- In2AlP2As in P3m1, trigonal: DFT (PBEsol) K0 68 GPa
- Sn2GeS6, sheet: hybrid DFT (HSE06) ionization energy 7.27 eV
- CdGe2Te3 in P-3m1, trigonal: DFT (PBE) calculated band gap Eg 0.00 eV
- CoPd2Au2Cu in Pm, monoclinic, biaxial ε∥ = +2%, (001) plane: DFT (PBE) length of lattice vector a 5.016 Å, length of lattice vector b 2.851 Å, length of lattice vector c 6.509 Å, theoretical density 13.01 g/cm3, mean nearest-neighbour (NN) spacing 2.619 Å, shortest Pd nearest-neighbour distance 2.563 Å
- GeSi2N4 in Cc, monoclinic, +1.6% strain along the [100] axis, no transverse cell relaxation: GFN1-xTB (tight binding) strain-induced change in total energy 2.339 meV per atom, uniaxial stress (+ tensile, − compressive) 4.271 GPa
- MgSnSTe in P4/mmm, tetragonal, pressure: 0.5 GPa: DFT (PBE) volumetric strain -0.990 %
- Cd3SeTe2 in Imm2: DFT (PBE) V/N 34.2 A^3/atom
- MgLaYO4 in I4mm, tetragonal: DFT (r2SCAN) electron effective mass m* 0.54 m0